Simulation summary

r²SCAN predicts that the 15 O atoms (those within 4 Å of the defect) at an O vacancy holding one H (charge -1; as H on metal; the missing O was bonded to 2 In and 2 Ga; nearest metals In at 2.0 Å, In at 2.3 Å, Ga at 2.3 Å, Ga at 2.3 Å and In at 2.9 Å) in amorphous indium gallium zinc oxide with an atomic ratio of In:Ga:Zn = 3:2:1 (remark: not checked against measurements; a learned potential made the glass; it may ionize in a larger cell; metals trap two of the electrons, and in HSE06 such forms are almost never as stable as charge +1; without the cell's charged background, about 0.2 eV higher per unit of positive charge) has a mean O 1s ΔBE (initial state, same atoms, defective minus defect-free) of -0.01 eV.

HSE06 (partly with r2SCAN force constants) + T-matrix and Boltzmann transport gives Cl on O's site in β-Ga2O3 in C2/m (threefold (two octahedral Ga neighbors) O site, charge +1, no free-carrier scattering, 1e20 defects/cm³) (remark: the same calculation in r2SCAN missed its lab check on dopants that give free carriers; the longest shear waves are probably too slow) a mean inverse phonon lifetime at 1 THz from the defect mass difference alone of 0.0059 ns⁻¹.